Relaxed structures from a DFT study of the reaction SiH3Cl* → SiH2Cl* + H* on Si-terminated MnP-type RhSi(011) (axes b < a < c) precovered with 4.4 CH2CHCH2 per nm²

They can include metastable forms and reference structures, such as a clean host or a free molecule. Learned potentials proposed many of the starting structures, and made any amorphous part.

A slab (C21H35Rh48Si48), relaxed in rev-vdW-DF2 with the first 48 atoms held:
152
Lattice="13.2151 0 0 -5.5688 11.9845 0 0 0 25" pbc="T T F"
Si 12.645 1.027 6
Si 5.431 1.414 6
Si 7.949 4.023 6
Si 0.735 4.41 6
Si 3.253 7.019 6
Si 9.255 7.406 6
Si -1.443 10.016 6
Si 4.559 10.403 6
Rh 10.353 0.718 6.726
Rh 1.421 2.201 6.726
Rh 5.657 3.714 6.726
Rh 9.94 5.197 6.726
Rh 0.961 6.71 6.726
Rh 5.244 8.194 6.726
Rh -3.735 9.707 6.726
Rh 0.548 11.19 6.726
Rh 3.475 0.243 6.992
Rh 7.711 1.756 6.992
Rh -1.221 3.239 6.992
Rh 3.015 4.752 6.992
Rh 7.298 6.235 6.992
Rh -1.681 7.748 6.992
Rh 2.602 9.231 6.992
Rh 6.838 10.744 6.992
Si 3.701 2.543 7.718
Si 9.702 2.93 7.718
Si -0.995 5.539 7.718
Si 5.006 5.926 7.718
Si 7.524 8.535 7.718
Si 0.31 8.922 7.718
Si 2.828 11.531 7.718
Si -4.386 11.918 7.718
Si 0.161 2.173 8.795
Si 6.162 2.559 8.795
Si 8.68 5.169 8.795
Si 1.466 5.556 8.795
Si 3.984 8.165 8.795
Si -3.23 8.552 8.795
Si -0.712 11.161 8.795
Si 5.289 11.548 8.795
Rh 6.848 0.35 9.521
Rh 11.084 1.863 9.521
Rh 2.152 3.346 9.521
Rh 6.388 4.859 9.521
Rh -2.544 6.343 9.521
Rh 1.692 7.856 9.521
Rh 5.975 9.339 9.521
Rh -3.004 10.852 9.521
Rh 4.222 1.389 9.748
Rh 8.44 2.93 9.72
Rh -0.479 4.376 9.749
Rh 3.736 5.933 9.711
Rh 8.056 7.38 9.703
Rh -0.944 8.948 9.739
Rh 3.362 10.386 9.721
Rh 7.587 11.945 9.746
Si 8.239 9.702 10.449
Si 9.114 0.701 10.479
Si 1.957 1.084 10.511
Si 4.411 3.731 10.476
Si 10.456 4.079 10.496
Si -0.286 6.722 10.456
Si 5.768 7.073 10.467
Si 1.078 10.07 10.475
Si 5.628 0.41 11.632
Si 11.64 0.746 11.637
Si 0.95 3.41 11.64
Si 6.93 3.827 11.73
Si 9.451 6.401 11.696
Si 2.213 6.81 11.729
Si 4.742 9.397 11.703
Si -2.515 9.768 11.693
Rh 6.803 10.526 12.141
Rh 7.657 1.572 12.187
Rh 2.993 4.587 12.202
Rh 7.114 6.169 12.195
Rh -1.706 7.561 12.169
Rh 2.398 9.165 12.2
Rh 3.338 0.108 12.351
Rh 4.973 2.603 12.414
Rh -1.338 3.09 12.38
Rh 9.208 4.12 12.441
Rh 0.262 5.583 12.395
Rh 4.471 7.112 12.39
Rh 8.764 8.568 12.406
Rh 0.621 1.078 12.477
Rh -0.276 10.102 12.457
Rh 4.098 11.586 12.506
Si 9.841 1.922 13.012
Si 2.684 2.37 13.18
Si 1.817 11.289 13.207
Si 5.197 4.944 13.281
Si -2.034 5.372 13.264
Si 0.493 7.895 13.285
Si 6.46 8.304 13.271
Si -4.263 10.84 13.312
C 4.186 0.053 14.409
C -0.587 2.839 14.498
C -0.366 11.007 14.506
H 4.569 1.054 14.646
C 0.513 1.898 14.563
H -0.297 3.855 14.783
H 0.238 0.907 14.947
C 1.886 2.392 14.926
H -0.739 10.04 14.878
C 1.016 11.405 14.937
H 11.718 2.503 15.005
H -2.277 11.804 14.981
C 6.005 8.611 15.145
C 5.481 4.872 15.195
H 8.698 5.045 15.198
C -2.387 5.567 15.164
H 2.774 6.909 15.152
C 0.733 7.738 15.196
H -3.832 8.414 15.236
C -4.221 10.576 15.241
H 6.78 3.098 15.285
H -2.597 6.646 15.262
C 5.434 9.968 15.322
H 6.128 10.814 15.277
H 6.642 0.426 15.378
H 1.881 3.403 15.357
H 6.289 5.599 15.388
H 5.291 7.833 15.455
H 1.007 8.748 15.547
H 3.377 9.465 15.504
C 4.13 10.256 15.474
H 7.922 10.462 15.462
H 2.415 1.71 15.607
C 9.67 4.754 15.619
C 1.784 6.767 15.609
H 1.466 10.676 15.625
H 3.796 11.285 15.62
C 5.855 3.523 15.698
H 4.567 5.243 15.689
H -1.475 5.349 15.744
H -0.238 7.485 15.651
H 6.932 8.476 15.728
C -3.508 9.353 15.706
H -3.888 11.463 15.804
C 9.719 3.708 16.457
C 1.613 5.767 16.482
C 5.151 2.808 16.586
C -2.54 9.313 16.63
H 8.818 3.156 16.731
H 2.436 5.108 16.762
H 5.479 1.821 16.919
H 10.657 3.391 16.922
H -2.083 8.371 16.937
H 4.227 3.194 17.025
H 0.651 5.589 16.971
H -2.183 10.22 17.127
